DFT results

NiCo₃Sn₆Te₆ (21-31) [R-3] by DFT (r2SCAN) -> surface energy γ 0.67 J/m^2
NaGaTi₂O₆ [Cmcm] by G₀W₀@r²SCAN -> calculated G₀W₀ quasiparticle band gap 5.39 eV
La4Si3 [I-43d] by r²SCAN+rVV10 -> magnetic moment per atom 0.00 μB/atom
Pd₁₆AlBi₇ [P4/mmm] by DFT (r2SCAN) -> magnetic moment per atom 0.00 μB/atom
Hg(NO₃)₂ [P-3] by r²SCAN+D4 -> cell volume per atom 12.5 Å³ per atom
SbP9 [P21/m] by hybrid DFT (HSE06) -> calculated bandgap 1.63 eV
CsCuS₄ [P2₁2₁2₁] by HSEsol -> heat of formation -0.54 eV/atom
LuCuI4 [Pc] by hybrid DFT (HSE06) -> cell volume per atom 42.4 Å³ per atom
RaBaWO₅ [Pnma] by DFT (r2SCAN) -> cell volume per atom 15.9 Å³ per atom
Ca₆Ni₁₆Si₇ [R3m] by DFT (r2SCAN) -> shear modulus 52 GPa, Young modulus 136 GPa
Sc₅ZrGe₃Se₃ [Cm] by hybrid DFT (HSE06) -> density ρ 5.15 g/cm3, energy relative to competing phases 45 meV per atom
LuCuO₃ [Cmcm] by r²SCAN+U+rVV10 -> cell volume per atom 11.3 Å³ per atom